Calculated properties

Within hybrid DFT (HSE06), Ni₃Pt₂Cm₄Hf₅Ge₄As₂F₁₀ in R3m, #160 is found to have a max. atomic moment of 6.49 μB and a magnetic polarization J of 0.68 T.

HoMnPS in P3m1 was studied in r2SCAN+rVV10 (remark: 4f moments left out), where its max. atomic moment equals 3.95 μB, its magnetic polarization J equals 0.00 T and its lowest energy among non-FM spin configurations, referenced to FM equals -177 meV per magnetic atom.

Within r2SCAN+U, lanthanum vanadium oxide (LaV₃O₆) in Cmcm, #63 is found to have a max. atomic moment of 1.47 μB, a magnetic polarization J of 0.00 T and a lowest energy among non-FM spin configurations, referenced to FM of -74 meV per magnetic atom.

chromium vanadium oxide (CrVO₃) in P1, #1 was studied in r2SCAN+U (remark: the magnetic order is undecided), where its max. atomic moment equals 2.44 μB, its magnetic polarization J equals 0.23 T and its lowest energy among non-FM spin configurations, referenced to FM equals -21 meV per magnetic atom.

intermetallic Co₃Rh₄Be₃ in P4/mmm, #123 was studied in DFT-PBEsol, where its max. atomic moment equals 1.89 μB, its magnetic polarization J equals 0.00 T, its magnitude of the spin polarization at the Fermi level equals 0.00 % and its lowest energy among non-FM spin configurations, referenced to FM equals -5 meV per magnetic atom.

copper palladium fluoride (CuPd₂F₆) in P2₁/c, #14 was studied in DFT (r2SCAN), where its max. atomic moment equals 1.34 μB, its magnetic polarization J equals 0.00 T and its lowest energy among non-FM spin configurations, referenced to FM equals -77 meV per magnetic atom.

Within DFT (r2SCAN), intermetallic MnRhGa in P3m1, #156 is found to have a max. atomic moment of 3.83 μB, a magnetic polarization J of 1.13 T, a magnitude of the spin polarization at the Fermi level of 41 % and a lowest energy among non-FM spin configurations, referenced to FM of 8 meV per magnetic atom.

Mg2FeScMo2O8 in Pmma was studied in hybrid DFT (HSE06), where its max. atomic moment equals 3.75 μB, its magnetic polarization J equals 0.00 T and its lowest energy among non-FM spin configurations, referenced to FM equals -16 meV per magnetic atom.

Within r2SCAN+rVV10, MnSb₂Se₅ in R3̄m, #166 is found to have a max. atomic moment of 3.68 μB, a magnetic polarization J of 0.18 T, a magnitude of the spin polarization at the Fermi level of 86 % and a lowest energy among non-FM spin configurations, referenced to FM of 4 meV per magnetic atom.

Within DFT-PBEsol, Fe2Co5Ga in P4/mmm is found to have a max. atomic moment of 2.63 μB, a magnetic polarization J of 1.70 T, a magnitude of the spin polarization at the Fermi level of 61 % and a lowest energy among non-FM spin configurations, referenced to FM of 135 meV per magnetic atom.

Within DFT (r2SCAN), Mo₂Co₃Si Laves phase (remark: the magnetic order is undecided) is found to have a max. atomic moment of 0.72 μB, a magnetic polarization J of 0.11 T, a magnitude of the spin polarization at the Fermi level of 19 % and a lowest energy among non-FM spin configurations, referenced to FM of -2 meV per magnetic atom.

Within DFT (r2SCAN), intermetallic MnCu₃Al₄ in R3̄m, #166 is found to have a max. atomic moment of 3.87 μB, a magnetic polarization J of 0.00 T, a magnitude of the spin polarization at the Fermi level of 0.00 % and a lowest energy among non-FM spin configurations, referenced to FM of -13 meV per magnetic atom.